First-principles data

formula	symmetry	method	result
SmPtGa	Pnma	linear response in PBEsol	electron-phonon coupling parameter λ_el-ph 0.513
Mg2Te3O8	C2/c	perturbation theory (r2SCAN)	ε_∞ used in AMSET 3.7